1. Ge [Fd-3m], under a constant hydrostatic pressure of 4 GPa, in tension along [111], other stresses relaxed, stress and strain counted from the hydrostatic state: r2SCAN meta-GGA volume change (at 15% tensile strain) 11.0 %, volume change (at 17.5% tensile strain) 12.5 %, volume change (at 20% tensile strain) 14.1 %, volume change (at 22.5% tensile strain) 15.5 %, volume change (at 25% tensile strain) 16.9 %
2. TiN(111) covered by 2/3 ML O + 1/3 ML OH, both on the N sites that continue the bulk lattice, F atom (bonded to Ti of the surface) of reacted ClF3 (split into Cl (on Ti), 2 × F (on Ti) and HF (with H from the slab, with no bond to the surface)), at a coverage of 1.08/nm²: r2SCAN ΔSCF on r2SCAN+rVV10 geometries (remark: its lab check passed, but had no case like this; an idealized termination; other products may be lower) core-level F 1s binding energy (from the Fermi level, calibrated to one measured line) 683.84 eV
3. a free-standing (100) film of 6 cation layers cut from monoclinic (P21/c) HfO2, 2×1 cell, bare: r2SCAN+rVV10 (remark: not checked against measurements) surface energy (mean of both faces) 2.20 J/m2, energy relative to the bulk monoclinic (P21/c) phase 623.0 meV per cation, magnitude of the difference between its faces' vacuum levels 0.00 eV
4. F-transfer step from adsorbed POF3 to the Rh(111) surface, POF3* → PF2O* + F*: harmonic transition-state theory on optB88-vdW//rev-vdW-DF2 (remark: the same calculation in rev-vdW-DF2 missed its lab check on barriers; no saddle, as the path falls straight to the products) log10 of the forward rate constant in s⁻¹ (200 °C) 12.5, log10 of the forward rate constant in s⁻¹ (300 °C) 12.5, log10 of the forward rate constant in s⁻¹ (400 °C) 12.5, log10 of the backward rate constant in s⁻¹ (300 °C, per site at unit coverages) 6.3, log10 of the reaction probability per collision from the gas (300 °C) -0.3
5. RuF3 on Al-terminated RuAl(100): optB88-vdW//rev-vdW-DF2 (remark: the same calculation in rev-vdW-DF2 missed its lab check on binding energies; some starts fell apart, so it may be short-lived) harmonic free energy of adsorption at 10 Pa (200 °C) -5.15 eV, harmonic free energy of adsorption at 10 Pa (300 °C) -4.84 eV, harmonic free energy of adsorption at 10 Pa (400 °C) -4.54 eV
6. clean tungsten (110) surface, reaction HfCp(NMe2)3 → C11H22HfN3* + H* (by C-H scission; HfCp(NMe2)3 = (cyclopentadienyl)tris(dimethylamido)hafnium) at a full inhibitor layer of thiophene (bound by thiophene → C4H4S*; 2.7 per nm²), less one molecule per cell,, 1.48 nm² slab cell, gas phase at 10 Pa: transition-state theory on optB88-vdW//r2SCAN+rVV10 (remark: not checked against measurements; assumes that the H is carried off; from a constrained structure, not a true saddle; its electronic state is in doubt; the true top may be higher; with estimated vibrations) log10 of the net rate per site in s⁻¹, ignoring competing reactions (150 °C) 4.1, log10 of the net rate per site in s⁻¹, ignoring competing reactions (250 °C) 3.4, log10 of the net rate per site in s⁻¹, ignoring competing reactions (350 °C) 1.8
7. the aqueous equilibrium [Hf(C3H2O4)(OH)2(H2O)4] ⇌ [Hf(C3H2O4)(OH)3(H2O)]⁻ + 2 H2O + H⁺, ligand, in any protonation state: malonate: r2SCAN-D4/SMD//B3LYP-D4 with 12 explicit outer waters (remark: the same calculation in ωB97M-V/SMD missed its lab check; the method's mean absolute error on like measurements is 2.6 log units) pKa at 25 °C 2.7
8. gaseous ScS, name: scandium monosulfide: ωB97M-V without VV10//ωB97X-D3(BJ) dipole moment 5.70 D
9. an isolated pair of neutral Li and V atoms, lowest electronic state found, spin-unrestricted: scalar-relativistic r2SCAN net number of unpaired spins (1.3 Å apart) 6, net number of unpaired spins (1.4 Å apart) 6, net number of unpaired spins (1.5 Å apart) 6, net number of unpaired spins (1.6 Å apart) 6, net number of unpaired spins (1.8 Å apart) 4, net number of unpaired spins (2 Å apart) 4
10. a-InGaZnO4 obtained at a quenching rate of 270 K ps⁻¹, O atom (bonded to 3 In and 1 Ga; 3.02 Å from the defect) at an O vacancy holding two H (charge +2; as one H on metal and a hydroxyl; the missing O was bonded to 2 In and 1 Ga; nearest metals Ga at 1.8 Å, In at 2.4 Å, Zn at 2.9 Å, In at 3.0 Å and In at 3.7 Å): r2SCAN meta-GGA (remark: such values missed their lab check; a learned potential made the glass) quadrupole coupling C_Q of ¹⁷O 3.30 MHz, field-gradient asymmetry η 0.39
11. amorphous SiOCN (hydrogen content 11 at.%, cell composition Si40O40N18C10H14), reaction Si-N + HF → Si-F + H-N of one molecule with one Si-N bond, at one 1.72 Å bond picked as typical, with the attacked Si bonded to 2 O and 2 N, and the leaving N to 3 Si at angles of 122° and 127° to the bond, before the molecule comes: r2SCAN+rVV10 (remark: the glass is a bond-switching model) Bader charge of the attacked Si 3.18 e, Bader charge of the leaving N -2.30 e
12. perovskite SrTiO3 with 1 substitutional W_Ti and 1 V_Sr in 8 formula units, lowest arrangement found, stress-free, space group R3, pseudocubic axes a ≤ b ≤ c: GGA-PBEsol (remark: the same calculation in r2SCAN+rVV10 missed its lab check; the cell is polar, so this may be a frozen ferroelectric's response; omits the quantum motion that keeps real SrTiO3 non-polar) soft-mode frequency along a 117 cm-1, soft-mode frequency along b 117 cm-1, soft-mode frequency along c 117 cm-1, soft-mode share of the ionic permittivity along a 0.13, soft-mode share of the ionic permittivity along b 0.13, soft-mode share of the ionic permittivity along c 0.13
13. gas-phase reaction ZrHCl3 → ZrCl3 + H: a collision-limit estimate on ωB97M(2)//PBE0-D3(BJ) (remark: not checked against measurements) log10 of an upper bound on the high-pressure rate constant in s⁻¹ (200 °C) -15.1, log10 of an upper bound on the high-pressure rate constant in s⁻¹ (300 °C) -9.6, log10 of an upper bound on the high-pressure rate constant in s⁻¹ (400 °C) -5.8
14. Ir [Fm-3m], substitutional titanium dopant: r2SCAN + defect scattering theory (remark: spin-orbit coupling would change it) residual resistivity in the dilute limit 2.85 μΩ cm per at.%
15. zincblende GeSi, manganese substituting for germanium, ordered structure, neutral charge state, 3 unpaired electrons: PBEsol (partly with r2SCAN force constants) + T-matrix and Boltzmann transport (remark: the same calculation in r2SCAN missed its lab check; leaves out scattering by the defect's spin or reorientation; rough, as its electronic state depends on the k-points; the real, disordered material conducts heat much less well) threshold defect concentration (lowering the lattice thermal conductivity at 300 K by 10%) 5.6e+17 cm⁻³, threshold defect concentration (lowering the lattice thermal conductivity at 300 K by 50%) 1.5e+19 cm⁻³
16. gaseous Fe(OH)⁻, quintet, anion of: hydroxoiron: ωB97X-D3(BJ) Fe-O distance 1.876 Å